DFT results

## CaFeO3 (space group Pnma), (100) surface, 10.5 Å film
r2SCAN+rVV10 results
work function: 5.8 eV

## Hf2Mo3Ge4 (space group P21/c), (100) surface, 12.8 Å film
HISS results
work function: 4.6 eV